Computed values

We ran DFT-r2SCAN on As substituting for Si at the tetragonal MoSi2(110)/Ta-terminated WC-type TaN(0001) coincidence interface (areal solute density 1/0.71 nm⁻², commensurate 4:9 surface cells, θ = 0.1°, ε(TaN) = 2.8%, 2.5%) (remark: not checked against measurements; an idealized interface, with no sites tried inside the TaN; the host has moments that may be an artifact; the conductor would break within itself first) and found that its surface segregation energy from a substitutional site in bulk MoSi2 to the TaN fracture surface (negative if favorable) is -2.68 eV.